{"compound": "clean Si(001)-2×1 with a single C atom immediately beneath the site", "system": "reaction PH3(g) → PH2* + H* (dissociative adsorption) at the two atoms of one dimer (bare Si and bare Si), 2.36 nm² simulation cell", "method": "r2SCAN+rVV10", "transition-state interatomic distance of the P–Si bond made in the reaction [Å]": 2.29, "transition-state interatomic distance of the H–Si bond made in the reaction [Å]": 2.15, "transition-state interatomic distance of the P–H bond broken in the reaction [Å]": 1.54, "lower bound on the magnitude of the imaginary frequency at the transition state [1/cm]": 914}